Q: What does r²SCAN+rVV10 give for initially bare a-HfO2 with 15.1 HF adsorbed per nm² (in-plane supercell area: 1.20 nm2) (remark: a rebuilt layer, which a real surface needn't reach; one patch of a glass that a learned potential made)?
A: The average Bader charge, before surface modification, on surface O atoms that receive 2 added H is -1.31 e, the mean net atomic charge (Bader) after modification, surface O with 2 added H neighbours is -1.27 e, the initial mean bond distance to back-bonded Hf neighbours, intact bonds, for surface O that takes up 2 added H is 2.265 angstrom and the ⟨d(O–Hf)⟩ of the intact back bonds after modification for surface O bonded to 2 of the added H atoms is 2.287 angstrom.

Q: What does r²SCAN give for Cl at the Σ13 (31-40)[0001] symmetric tilt grain boundary in hcp Ru (most stable site, one solute atom per 0.83 nm²)?
A: The shortest Cl–Ru interatomic distance involving the solute is 2.30 angstrom, the Q_Bader(Cl solute) is -0.50 e, the Hirshfeld magnetic moment of the chlorine solute is 0.00 μB and the V_Voronoi of the Cl solute is 16.0 Å3.

Task: estimate the r²SCAN result for iridium oxide (P42/mnm) (rutile-type, [010] shear of (001) planes, otherwise stress-free) (remark: run without spin, though a magnetic state lies lower at the highest stress).
Answer: change in volume when sheared to 36.8% strain -8.0 % and change in volume when sheared to 38.5% strain -9.3 %

Q: What does r²SCAN give for Nb on Ga's site in zinc-blende GaAs (F-43m) (in its lowest form at each charge)?
A: The relaxation volume (charge state +1, electron reservoir at the VBM) is 9.7 Å3, the relaxation volume of the defect with charge +1, electron chemical potential at the CBM is 27.4 Å3, the biaxial strain coefficient of the defect formation energy ((001) plane, tensile positive), lowest value over all orientations, charge state +1, Fermi energy at the valence-band edge is -59 meV/%, the maximum dE_f/dε over defect orientations for biaxial tensile strain in the (001) plane, q = +1, EF at the VBM is -32 meV/%, the strain sensitivity of the defect formation energy under [110] uniaxial tensile stress, signed minimum over orientations (q = +1, Fermi level at VBM) is -29 meV/% and the upper limit over orientations of the formation energy vs. tensile strain slope, uniaxial stress along [110], charge +1, Fermi energy at the valence band edge is -16 meV/%.

Q: What does rev-vdW-DF2 give for SiH2I on Si-terminated tetragonal MoSi2(112) with 1.8 C6H6 nm⁻² preadsorbed (periodic surface cell of 1.65 square nanometres)?
A: The shortest Si-Mo distance (adsorbate Si, surface Mo) is 2.50 angstrom, the shortest Si(adsorbate)–Si(surface) bond length is 2.55 angstrom, the shortest I-Si distance (adsorbate I, surface Si) is 2.77 angstrom, the adsorbate Si–H bond length is 1.51 angstrom and the adsorbate Si–I bond length is 2.82 angstrom.

Q: What does transition-state theory with Eckart tunneling on PW6B95-D3(BJ)//ωB97X-D3(BJ) give for the gas-phase protolysis SiH(N(CH3)2)3 + HI → SiI(N(CH3)2)3 + H2 (remark: the same calculation in ωB97M-V missed its lab check on rates; a far lower saddle may exist)?
A: The log10 k at 100 °C (high-pressure limit, k in cm³ molecule⁻¹ s⁻¹) is -27.9, the log10 k at 200 °C (high-pressure limit, k in cm³ molecule⁻¹ s⁻¹) is -24.9, the log10 k at 300 °C (high-pressure limit, k in cm³ molecule⁻¹ s⁻¹) is -23.0 and the log10 k at 400 °C (high-pressure limit, k in cm³ molecule⁻¹ s⁻¹) is -21.6.

Q: What does r²SCAN ΔSCF on r²SCAN+rVV10 geometries give for a Cl atom (bonded to Hf) of intact adsorbed HfCl4 on bare α-Al2O3(1-102) (coverage 0.82 per nm²) (remark: its lab check passed, but had no case like this)?
A: The EB(Cl 2p3/2) (adsorbate-free surface E_vac = 0, calibrated to one experimental line) is 203.46 eV.

Q: What does r²SCAN on r²SCAN+rVV10 geometries give for a surface O atom (bonded to Ga, and to W of the adsorbate; 0.7 Å above the adsorbate-free surface's top heavy atom) beside reacted WF6 (split into F5W (on Ga and O) and F (on Ga)) on bare (010)-oriented β-Ga2O3 surface (at a coverage of 0.73/nm²) (remark: the surface is metastable, as it has a lower form; other products may be lower)?
A: The Bader atomic charge q(O) in the electronic ground state is -1.04 e and the Bader charge on O in the core-hole state, including the charge of the hole is -0.66 e.

Task: estimate the harmonic transition-state theory on RPBE//rev-vdW-DF2 result for the reaction Si2Cl6* → SiCl2SiCl3* + Cl* on Si-terminated IrSi(011) (axes b < a < c) precovered with 10.2 P per nm² (periodic surface cell of 1.57 square nanometres) (remark: the saddle has no imaginary mode on a rigid slab; DFT didn't follow the whole path; the reactant is unbound in this method, so this means little).
Answer: log10 of the forward rate constant in s⁻¹ at 200 °C 1.7, log10 of the forward rate constant in s⁻¹ at 300 °C 3.6 and log10 of the forward rate constant in s⁻¹ at 400 °C 4.9

Task: estimate the r²SCAN result for the O atom (of those within 4 Å) whose 1s level changes most at an O vacancy (charge +2) in non-crystalline In–Ga–Zn oxide with [In]:[Ga]:[Zn] = 1:1:4 (remark: such values missed their lab check; a learned potential made the glass; some sites include a lasting rearrangement of the glass).
Answer: average absolute ¹⁷O quadrupole coupling constant C_Q for 24 sites 3.10 MHz, smallest absolute ¹⁷O NQCC (C_Q) of 24 oxygen sites 0.97 MHz, largest absolute ¹⁷O NQCC (C_Q) of 24 oxygen sites 5.76 MHz, ¹⁷O C_Q magnitude std. dev. (1σ, 24 sites) 1.45 MHz, absolute value of C_Q(¹⁷O), averaged over the 4 sites with 1 Ga + 3 Zn coordination 2.69 MHz and size of the quadrupole coupling C_Q of ¹⁷O, mean over the 5 sites where it's bonded to 1 In, 1 Ga and 1 Zn 4.86 MHz

Task: estimate the HSE06 on r²SCAN geometries result for an In atom (bonded to 6 O; 3.85 Å from the defect) at an O vacancy holding one H (charge -1; as H on metal; the missing O was bonded to 1 In and 3 Zn; nearest metals Zn at 1.7 Å, Zn at 1.9 Å, In at 2.0 Å, Zn at 2.1 Å and Zn at 3.3 Å) in non-crystalline In–Ga–Zn oxide with [In]:[Ga]:[Zn] = 3:1:2 (remark: such values missed their lab check, which had only other elements; a learned potential made the glass; it may ionize in a larger cell; metals trap two of the electrons, and in HSE06 such forms are almost never as stable as charge +1).
Answer: ¹¹⁵In NQCC (C_Q) 186 MHz

Task: estimate the HISS + transition-state theory with r²SCAN prefactors result for H_O in a-InNbO (In:Nb = 5:1) (site average) (remark: a learned potential made the glass; not checked against measurements).
Answer: log10 of the hop rate (s⁻¹) for the lowest-barrier jump of metal-bound H to form a hydroxyl, charge state +1, 100 °C -5.5, log10 of the hop rate (s⁻¹) for the lowest-barrier jump of metal-bound H to form a hydroxyl, charge state +1, 250 °C -0.1 and log10 of the hop rate (s⁻¹) for the lowest-barrier jump of metal-bound H to form a hydroxyl, charge state +1, 400 °C 2.9